DFT results

## Sc2BiS (space group R-3m)
vdW-DF3-opt1 results
volume: 21.2 Å3/atom

## tetragonal BeCdO2 (space group #122)
HSE results
bulk modulus: 153 GPa

## tetragonal Au5Al3 (space group #123)
HSE results
DOS near E_F (about ±0.2 eV): 0.229 states/eV per atom

## tetragonal YOBr (space group #129)
HSE06+D3 results
density: 4.929 g/cm³
mean NN distance: 2.531 Å
unit-cell edge length a: 3.818 Å
cell parameter along the c axis: 8.540 Å
mean Y-site bond distance (CN = 4): 2.214 Å
lab value: a = 3.838, c = 8.241 Å

## Ti2CoNiSi2 (space group R3m)
HSE results
volume: 14.3 Å3/atom

## Ba2PdSe (space group R-3m)
HSE results
unit-cell edge length a: 4.640 Å
cell parameter along the c axis: 23.10 Å
density: 5.321 g/cm³
mean NN distance: 3.298 Å

## monoclinic Al3GaBP5 (space group #8), -1% [001] uniaxial strain
GGA-PBEsol results
computed band gap E_g: 0.83 eV

## Sn5S7 (space group P-3m1), -0.8% biaxial strain in the (0001) plane
r2SCAN+rVV10 results
unit-cell edge length a: 3.840 Å
cell parameter along the c axis: 21.65 Å
density: 4.912 g/cm³
mean NN distance: 2.658 Å
minimum first-shell distance around Sn: 2.601 Å
longest Sn–X distance (X = first-shell neighbor): 2.921 Å

## tetragonal Ba2CaTcO6 (space group #87)
WC results
computed band gap E_g: 0.00 eV

## TiMnFe4 (space group F-43m)
rSCAN results
remark: doubtful
net magnetization: 1.89 μ_B/atom

## trigonal Sc2In3AlN6 (space group #156), (0001) plane strained biaxially by +2.4%
DD-r2SCANH results
computed band gap E_g: 2.30 eV

## orthorhombic Al7GaP2As6 (space group #25)
GGA-PBEsol results
m_e*: 0.31 m_e